BiYCu₂O₆ in R3 by r²SCAN+rVV10 (remark: doubtful) → magnetic moment per atom 0.00 μ_B/atom